Calculated properties

Q: What does RPBE//rev-vdW-DF2 give for CH3CH2CH2CH adsorbed on Ir(100) (remark: the same calculation in rev-vdW-DF2 missed its lab check)?
A: The formation energy referenced to gas-phase CH4 and H2 is 3.15 eV.

Task: estimate the rev-vdW-DF2 result for CHCNH(ads) on CoSi2(110) with Co/Si termination (remark: this method missed its lab check).
Answer: energy of formation from CH4(g), NH3(g) and H2(g) 2.88 eV

Q: What does HSE06 give for interstitial H near the a-HfO2/a-Al2O3 interface (1.9 Å from interface 1 in a-Al2O3, bonded to 1 O for q = +1 and to 2 Al for q = -1, E_F at the VBM of a-HfO2, relative to H2 molecules) (remark: one site in one model; the H stays a proton, with its electrons on the stack's own atoms; not checked against measurements)?
A: The formation energy for a defect charge of 0 is 1.92 eV.

Task: estimate the r2SCAN+rVV10//rev-vdW-DF2 result for Ta(cyclo[CCHCHCHCH])(CO)4 adsorbed on N-terminated ε-TaN(10-11) (remark: the same calculation in rev-vdW-DF2 missed its lab check; an adsorbate's ring lies on the surface, and has nearly left its metal; some starts fell apart, so it may be short-lived).
Answer: formation energy taking Ta(s), CH4(g), H2O(g) and H2(g) as the reference states 10.00 eV

Task: estimate the optB88-vdW//rev-vdW-DF2 result for atomic C adsorbed on Al-terminated γ-TiAl(110) precovered with 15.3 Al per nm² (surface cell area 1.37 nm²) (remark: the same calculation in rev-vdW-DF2 missed its lab check on clean surfaces).
Answer: formation energy referenced to gas-phase CH4 and H2 1.15 eV and change in adsorption energy relative to the clean surface (positive = weaker binding) -0.02 eV

Q: What does RPBE//rev-vdW-DF2 give for OH adsorbed on Mo(321) precovered with 2.7 CH2CHCH2 per nm² (1.11 nm² cell) (remark: the same calculation in rev-vdW-DF2 missed its lab check on clean surfaces)?
A: The formation energy referenced to gas-phase H2O and H2 is -0.85 eV and the change in adsorption energy relative to the clean surface (positive = weaker binding) is 0.60 eV.

Q: What does HSE06 give for substitutional gallium (Ga_Hf) near the interface in an amorphous HfO2-on-InGaZnO4 stack, both layers amorphous (5.9 Å into the amorphous HfO2 from interface 2, at a site bonded to 7 O, Fermi level at the VBM of amorphous InGaZnO4, against α-Ga and hcp Hf) (remark: one site in one model; a hybrid's energy for a metal is a doubtful reference; not checked against measurements)?
A: The formation energy for a defect charge of +1 is 5.30 eV, the formation energy for a defect charge of 0 is 7.35 eV and the formation energy for a defect charge of -1 is 8.43 eV.

Task: estimate the r2SCAN result for Zn on Al's site near the interface of amorphous Al2O3 on amorphous InGa3Zn2O8 (0.2 Å into the amorphous InGa3Zn2O8 from interface 1, at a site bonded to 5 O, Fermi level at the VBM of amorphous InGa3Zn2O8, against hcp Zn and fcc Al) (remark: one site in one model; not checked against measurements).
Answer: formation energy for a defect charge of 0 6.14 eV and formation energy for a defect charge of -1 6.31 eV

Q: What does HISS give for Cl on O's site in amorphous Ga-Zn oxide (Ga:Zn = 2:1) (mean over sites, Fermi level at the conduction band minimum, against ½Cl2 and ½O2) (remark: a learned potential made the glass; not checked against measurements)?
A: The energy of formation for charge state +1 is 3.04 eV.

Task: estimate the HSE06 result for a near-interface C_Si defect in SiO2/4H-SiC(11-20) (2.0 Å into the amorphous SiO2 from interface 2, at a site bonded to 1 C + 3 O, Fermi level at the VBM of 4H-SiC, against graphite and Si) (remark: one site in one model; not checked against measurements).
Answer: formation energy for a defect charge of +1 5.34 eV and formation energy for a defect charge of 0 6.48 eV

Q: What does rev-vdW-DF2 give for SiHI2 adsorbed on Si-terminated IrSi(011) (axes b < a < c) precovered with 2.5 CH2CHCH2 per nm² (surface cell area 1.57 nm²) (remark: this method missed its lab check on clean surfaces; the layer rearranges into a higher form than its reference, and a lower one may exist)?
A: The energy of formation from HI(g), SiH4(g) and H2(g) is -2.97 eV.

Q: What does rev-vdW-DF2 give for CH3CHI on I/Ru(0001) at an I precoverage of 4.9 atoms/nm² (surface cell area 1.02 nm²) (remark: this method missed its lab check on clean surfaces)?
A: The energy of formation from CH4(g), HI(g) and H2(g) is 1.23 eV and the change in adsorption energy relative to the clean surface (positive = weaker binding) is -0.65 eV.

Task: estimate the RPBE//rev-vdW-DF2 result for Ni(PF3)2 adsorbed on Al-terminated NiAl(100) (remark: the same calculation in rev-vdW-DF2 missed its lab check).
Answer: formation energy taking Ni(s), HF(g), PH3(g) and H2(g) as the reference states -4.30 eV

Q: What does RPBE//rev-vdW-DF2 give for SiH2I on the PF3-modified Mo3Si(110) slab (silicon termination, initial PF3 surface density 3.7 per nm²) (surface cell area 1.35 nm²) (remark: the same calculation in rev-vdW-DF2 missed its lab check on clean surfaces)?
A: The energy of formation from SiH4(g), HI(g) and H2(g) is -0.51 eV.

Q: What does rev-vdW-DF2 give for CH2CHC adsorbed on Al/Cu-terminated θ-CuAl2(101) (remark: this method missed its lab check)?
A: The formation energy referenced to gas-phase CH4 and H2 is 3.72 eV.

Q: What does HISS give for V_Al near the interface of coherently strained Al0.25Ga0.75N on GaN(0001) (6.1 Å into the Al0.25Ga0.75N from interface 2, the N face, (000-1), of GaN against Al0.25Ga0.75N, at a site bonded to 4 N, Fermi level at the VBM of GaN, against fcc Al) (remark: one site in one model; a hybrid's energy for a metal is a doubtful reference; not checked against measurements)?
A: The formation energy for a defect charge of 0 is 10.10 eV, the formation energy for a defect charge of -1 is 11.71 eV, the formation energy for a defect charge of -2 is 13.87 eV and the formation energy for a defect charge of -3 is 16.39 eV.